Simulation summary

According to r²SCAN, Co$_{16}$Zr$_6$Ge$_7$ in #225 has an average self-force constant of Zr of 148 N/m, an average self-force constant of Co of 176 N/m and an average self-force constant of Ge of 196 N/m.